First-principles data

ZrPt (Cmcm), r2SCAN structure, axes a < c < b | r²SCAN with spin–orbit coupling (remark: the lattice has imaginary phonons at 295 K in one or more functionals) | ballistic-limit conductance per cross-sectional area, current crossing the (111) plane 0.440 ×10¹⁵ S/m²
BiPdTe (P213), r2SCAN structure | GGA-PBEsol (remark: without dispersion, so weakly bound layers or chains may lie too far apart) | ballistic-limit conductance per cross-sectional area, current crossing the (001) plane 0.380 ×10¹⁵ S/m² | ballistic-limit conductance per cross-sectional area, current crossing the (110) plane 0.353 ×10¹⁵ S/m² | ballistic-limit conductance per cross-sectional area, current crossing the (111) plane 0.355 ×10¹⁵ S/m²
LaCuSb2 (P4/nmm), r2SCAN structure | r²SCAN (remark: without dispersion, so weakly bound layers or chains may lie too far apart) | ballistic-limit conductance per cross-sectional area, current crossing the (001) plane 0.103 ×10¹⁵ S/m² | ballistic-limit conductance per cross-sectional area, current crossing the (100) plane 0.449 ×10¹⁵ S/m² | ballistic-limit conductance per cross-sectional area, current crossing the (110) plane 0.391 ×10¹⁵ S/m² | ballistic-limit conductance per cross-sectional area, current crossing the (101) plane 0.418 ×10¹⁵ S/m² | ballistic-limit conductance per cross-sectional area, current crossing the (111) plane 0.377 ×10¹⁵ S/m²
rhombohedral Rh3S2Tl2 (R-3m, rhombohedral), r2SCAN structure | r²SCAN with spin–orbit coupling | ballistic-limit conductance per cross-sectional area, current crossing the (0001) plane 0.401 ×10¹⁵ S/m² | ballistic-limit conductance per cross-sectional area, current crossing the (10-10) plane 0.372 ×10¹⁵ S/m² | ballistic-limit conductance per cross-sectional area, current crossing the (11-20) plane 0.369 ×10¹⁵ S/m² | ballistic-limit conductance per cross-sectional area, current crossing the (10-11) plane 0.385 ×10¹⁵ S/m²
cubic AuLi2Tl (F-43m, cubic), r2SCAN structure | r²SCAN with spin–orbit coupling (remark: the lattice has imaginary phonons at 295 K in one or more functionals) | ballistic-limit conductance per cross-sectional area, current crossing the (001) plane 0.691 ×10¹⁵ S/m² | ballistic-limit conductance per cross-sectional area, current crossing the (110) plane 0.683 ×10¹⁵ S/m² | ballistic-limit conductance per cross-sectional area, current crossing the (111) plane 0.699 ×10¹⁵ S/m²
Sn4P3 (R-3m), r2SCAN structure | r²SCAN | ballistic-limit conductance per cross-sectional area, current crossing the (0001) plane 0.268 ×10¹⁵ S/m² | ballistic-limit conductance per cross-sectional area, current crossing the (10-10) plane 0.403 ×10¹⁵ S/m² | ballistic-limit conductance per cross-sectional area, current crossing the (11-20) plane 0.417 ×10¹⁵ S/m² | ballistic-limit conductance per cross-sectional area, current crossing the (10-11) plane 0.401 ×10¹⁵ S/m²
orthorhombic CuGe4Zr2 (Cmcm, orthorhombic), r2SCAN structure, axes c < a < b | r²SCAN | ballistic-limit conductance per cross-sectional area, current crossing the (111) plane 0.349 ×10¹⁵ S/m²
YCoIn5 (P4/mmm), r2SCAN structure | r²SCAN with spin–orbit coupling | ballistic-limit conductance per cross-sectional area, current crossing the (001) plane 0.294 ×10¹⁵ S/m² | ballistic-limit conductance per cross-sectional area, current crossing the (100) plane 0.398 ×10¹⁵ S/m² | ballistic-limit conductance per cross-sectional area, current crossing the (110) plane 0.436 ×10¹⁵ S/m² | ballistic-limit conductance per cross-sectional area, current crossing the (101) plane 0.391 ×10¹⁵ S/m² | ballistic-limit conductance per cross-sectional area, current crossing the (111) plane 0.416 ×10¹⁵ S/m²
orthorhombic S2Ta3 (Aem2, orthorhombic), r2SCAN structure, axes c < a < b | r²SCAN with spin–orbit coupling (remark: its Fermi surface is small, so slight doping could change this greatly) | ballistic-limit conductance per cross-sectional area, current crossing the (111) plane 0.0255 ×10¹⁵ S/m²
rhombohedral Y2Zn17 (R-3m, rhombohedral), r2SCAN structure | r²SCAN with spin–orbit coupling | ballistic-limit conductance per cross-sectional area, current crossing the (0001) plane 0.387 ×10¹⁵ S/m² | ballistic-limit conductance per cross-sectional area, current crossing the (10-10) plane 0.380 ×10¹⁵ S/m² | ballistic-limit conductance per cross-sectional area, current crossing the (11-20) plane 0.375 ×10¹⁵ S/m² | ballistic-limit conductance per cross-sectional area, current crossing the (10-11) plane 0.387 ×10¹⁵ S/m²
hexagonal Bi2Tl (P6/mmm, hexagonal), r2SCAN structure | HSE (remark: without dispersion, so weakly bound layers or chains may lie too far apart; the lattice has imaginary phonons at 295 K in one or more functionals) | ballistic-limit conductance per cross-sectional area, current crossing the (0001) plane 0.707 ×10¹⁵ S/m² | ballistic-limit conductance per cross-sectional area, current crossing the (10-10) plane 0.613 ×10¹⁵ S/m² | ballistic-limit conductance per cross-sectional area, current crossing the (11-20) plane 0.639 ×10¹⁵ S/m² | ballistic-limit conductance per cross-sectional area, current crossing the (10-11) plane 0.773 ×10¹⁵ S/m²
tetragonal AsInPt5 (P4/mmm, tetragonal), r2SCAN structure | LAK | ballistic-limit conductance per cross-sectional area, current crossing the (001) plane 0.211 ×10¹⁵ S/m² | ballistic-limit conductance per cross-sectional area, current crossing the (100) plane 0.168 ×10¹⁵ S/m² | ballistic-limit conductance per cross-sectional area, current crossing the (110) plane 0.172 ×10¹⁵ S/m² | ballistic-limit conductance per cross-sectional area, current crossing the (101) plane 0.182 ×10¹⁵ S/m² | ballistic-limit conductance per cross-sectional area, current crossing the (111) plane 0.177 ×10¹⁵ S/m²
cubic LiPd2Sn (Fm-3m, cubic) | TASK (remark: not checked against measurements; the lattice has imaginary phonons at 295 K in one or more functionals) | ballistic-limit conductance per cross-sectional area, current crossing the (001) plane 0.910 ×10¹⁵ S/m² | ballistic-limit conductance per cross-sectional area, current crossing the (110) plane 0.899 ×10¹⁵ S/m² | ballistic-limit conductance per cross-sectional area, current crossing the (111) plane 0.918 ×10¹⁵ S/m² | direction-averaged specific Sharvin conductance 0.907 ×10¹⁵ S/m²
orthorhombic LaPdSn2 (Cmcm, orthorhombic), r2SCAN structure, axes a < c < b | GGA-PBEsol | ballistic-limit conductance per cross-sectional area, current crossing the (111) plane 0.435 ×10¹⁵ S/m²
D022 Al3Hf, D022 structure | r²SCAN with spin–orbit coupling (remark: not checked against measurements) | ballistic-limit conductance per cross-sectional area, current crossing the (001) plane 0.468 ×10¹⁵ S/m² | ballistic-limit conductance per cross-sectional area, current crossing the (100) plane 0.514 ×10¹⁵ S/m² | ballistic-limit conductance per cross-sectional area, current crossing the (110) plane 0.460 ×10¹⁵ S/m² | ballistic-limit conductance per cross-sectional area, current crossing the (101) plane 0.508 ×10¹⁵ S/m² | ballistic-limit conductance per cross-sectional area, current crossing the (111) plane 0.467 ×10¹⁵ S/m² | direction-averaged specific Sharvin conductance 0.488 ×10¹⁵ S/m²
orthorhombic rhodium diselenide (Pnma, orthorhombic), r2SCAN structure, axes b < c < a | r²SCAN with spin–orbit coupling (remark: it has a gap, or nearly one, in some functional, so may be no metal) | ballistic-limit conductance per cross-sectional area, current crossing the (001) plane 0.0543 ×10¹⁵ S/m² | ballistic-limit conductance per cross-sectional area, current crossing the (100) plane 0.0586 ×10¹⁵ S/m² | ballistic-limit conductance per cross-sectional area, current crossing the (010) plane 0.0473 ×10¹⁵ S/m² | ballistic-limit conductance per cross-sectional area, current crossing the (110) plane 0.0476 ×10¹⁵ S/m² | ballistic-limit conductance per cross-sectional area, current crossing the (101) plane 0.0549 ×10¹⁵ S/m² | ballistic-limit conductance per cross-sectional area, current crossing the (011) plane 0.0477 ×10¹⁵ S/m²
LaCuSi (P63/mmc), r2SCAN structure | HSE | ballistic-limit conductance per cross-sectional area, current crossing the (0001) plane 0.104 ×10¹⁵ S/m² | ballistic-limit conductance per cross-sectional area, current crossing the (10-10) plane 0.202 ×10¹⁵ S/m² | ballistic-limit conductance per cross-sectional area, current crossing the (11-20) plane 0.202 ×10¹⁵ S/m² | ballistic-limit conductance per cross-sectional area, current crossing the (10-11) plane 0.193 ×10¹⁵ S/m²
Ca3TlN (Pm-3m), r2SCAN structure | r²SCAN | ballistic-limit conductance per cross-sectional area, current crossing the (001) plane 0.335 ×10¹⁵ S/m² | ballistic-limit conductance per cross-sectional area, current crossing the (110) plane 0.428 ×10¹⁵ S/m² | ballistic-limit conductance per cross-sectional area, current crossing the (111) plane 0.490 ×10¹⁵ S/m²
orthorhombic C2MoY (Pnma, orthorhombic), r2SCAN structure, axes b < a < c | GGA-PBEsol | ballistic-limit conductance per cross-sectional area, current crossing the (001) plane 0.385 ×10¹⁵ S/m² | ballistic-limit conductance per cross-sectional area, current crossing the (100) plane 0.307 ×10¹⁵ S/m² | ballistic-limit conductance per cross-sectional area, current crossing the (010) plane 0.428 ×10¹⁵ S/m² | ballistic-limit conductance per cross-sectional area, current crossing the (110) plane 0.405 ×10¹⁵ S/m² | ballistic-limit conductance per cross-sectional area, current crossing the (101) plane 0.340 ×10¹⁵ S/m² | ballistic-limit conductance per cross-sectional area, current crossing the (011) plane 0.422 ×10¹⁵ S/m²
TaPd2 (Immm), r2SCAN structure, axes a < b < c | GGA-PBEsol | ballistic-limit conductance per cross-sectional area, current crossing the (111) plane 0.901 ×10¹⁵ S/m²
orthorhombic CaZn2 (Imma, orthorhombic), r2SCAN structure, axes a < b < c | r²SCAN | ballistic-limit conductance per cross-sectional area, current crossing the (001) plane 0.498 ×10¹⁵ S/m² | ballistic-limit conductance per cross-sectional area, current crossing the (100) plane 0.522 ×10¹⁵ S/m² | ballistic-limit conductance per cross-sectional area, current crossing the (010) plane 0.469 ×10¹⁵ S/m² | ballistic-limit conductance per cross-sectional area, current crossing the (110) plane 0.503 ×10¹⁵ S/m² | ballistic-limit conductance per cross-sectional area, current crossing the (101) plane 0.518 ×10¹⁵ S/m² | ballistic-limit conductance per cross-sectional area, current crossing the (011) plane 0.488 ×10¹⁵ S/m²
tetragonal Ag2Ge2Sr (I4/mmm, tetragonal) | GGA-PBEsol (remark: not checked against measurements) | ballistic-limit conductance per cross-sectional area, current crossing the (001) plane 0.607 ×10¹⁵ S/m² | ballistic-limit conductance per cross-sectional area, current crossing the (100) plane 0.445 ×10¹⁵ S/m² | ballistic-limit conductance per cross-sectional area, current crossing the (110) plane 0.449 ×10¹⁵ S/m² | ballistic-limit conductance per cross-sectional area, current crossing the (101) plane 0.479 ×10¹⁵ S/m² | ballistic-limit conductance per cross-sectional area, current crossing the (111) plane 0.463 ×10¹⁵ S/m² | direction-averaged specific Sharvin conductance 0.508 ×10¹⁵ S/m²
NaSi6 (Cmcm), r2SCAN structure, axes a < b < c | GGA-PBEsol | ballistic-limit conductance per cross-sectional area, current crossing the (111) plane 0.421 ×10¹⁵ S/m²
cubic GeLiRh2 (Fm-3m, cubic), r2SCAN structure | r²SCAN with spin–orbit coupling | ballistic-limit conductance per cross-sectional area, current crossing the (001) plane 0.694 ×10¹⁵ S/m² | ballistic-limit conductance per cross-sectional area, current crossing the (110) plane 0.671 ×10¹⁵ S/m² | ballistic-limit conductance per cross-sectional area, current crossing the (111) plane 0.679 ×10¹⁵ S/m²
orthorhombic GeHfMo (Pnma, orthorhombic), r2SCAN structure, axes b < a < c | LAK | ballistic-limit conductance per cross-sectional area, current crossing the (111) plane 0.292 ×10¹⁵ S/m²
orthorhombic Al5Ge5V2 (Cmcm, orthorhombic), r2SCAN structure, axes a < c < b | HSE | ballistic-limit conductance per cross-sectional area, current crossing the (111) plane 0.202 ×10¹⁵ S/m²
B2 InY, r2SCAN structure | LAK | ballistic-limit conductance per cross-sectional area, current crossing the (001) plane 0.298 ×10¹⁵ S/m² | ballistic-limit conductance per cross-sectional area, current crossing the (110) plane 0.309 ×10¹⁵ S/m² | ballistic-limit conductance per cross-sectional area, current crossing the (111) plane 0.307 ×10¹⁵ S/m²
L12 Pt3Ag (Pm-3m) | GGA-PBEsol (remark: not checked against measurements) | ballistic-limit conductance per cross-sectional area, current crossing the (001) plane 1.11 ×10¹⁵ S/m² | ballistic-limit conductance per cross-sectional area, current crossing the (110) plane 1.10 ×10¹⁵ S/m² | ballistic-limit conductance per cross-sectional area, current crossing the (111) plane 1.08 ×10¹⁵ S/m² | direction-averaged specific Sharvin conductance 1.11 ×10¹⁵ S/m²
TiSnSb (Fddd), r2SCAN structure, axes a < b < c | r²SCAN | ballistic-limit conductance per cross-sectional area, current crossing the (001) plane 0.285 ×10¹⁵ S/m² | ballistic-limit conductance per cross-sectional area, current crossing the (100) plane 0.360 ×10¹⁵ S/m² | ballistic-limit conductance per cross-sectional area, current crossing the (010) plane 0.376 ×10¹⁵ S/m² | ballistic-limit conductance per cross-sectional area, current crossing the (110) plane 0.372 ×10¹⁵ S/m² | ballistic-limit conductance per cross-sectional area, current crossing the (101) plane 0.358 ×10¹⁵ S/m² | ballistic-limit conductance per cross-sectional area, current crossing the (011) plane 0.367 ×10¹⁵ S/m²
CsK2 (P63/mmc), r2SCAN structure | r²SCAN with spin–orbit coupling | ballistic-limit conductance per cross-sectional area, current crossing the (0001) plane 0.200 ×10¹⁵ S/m² | ballistic-limit conductance per cross-sectional area, current crossing the (10-10) plane 0.195 ×10¹⁵ S/m² | ballistic-limit conductance per cross-sectional area, current crossing the (11-20) plane 0.194 ×10¹⁵ S/m² | ballistic-limit conductance per cross-sectional area, current crossing the (10-11) plane 0.205 ×10¹⁵ S/m²
hcp Mg (P63/mmc) | TASK (remark: not checked against measurements) | ballistic-limit conductance per cross-sectional area, current crossing the (0001) plane 0.511 ×10¹⁵ S/m² | ballistic-limit conductance per cross-sectional area, current crossing the (10-10) plane 0.457 ×10¹⁵ S/m² | ballistic-limit conductance per cross-sectional area, current crossing the (11-20) plane 0.470 ×10¹⁵ S/m² | ballistic-limit conductance per cross-sectional area, current crossing the (10-11) plane 0.488 ×10¹⁵ S/m² | direction-averaged specific Sharvin conductance 0.499 ×10¹⁵ S/m²
CuAu-type BiNa, r2SCAN structure | GGA-PBEsol (remark: without dispersion, so weakly bound layers or chains may lie too far apart; the lattice has imaginary phonons at 295 K in one or more functionals) | ballistic-limit conductance per cross-sectional area, current crossing the (001) plane 0.255 ×10¹⁵ S/m² | ballistic-limit conductance per cross-sectional area, current crossing the (100) plane 0.649 ×10¹⁵ S/m² | ballistic-limit conductance per cross-sectional area, current crossing the (110) plane 0.734 ×10¹⁵ S/m² | ballistic-limit conductance per cross-sectional area, current crossing the (101) plane 0.557 ×10¹⁵ S/m² | ballistic-limit conductance per cross-sectional area, current crossing the (111) plane 0.686 ×10¹⁵ S/m²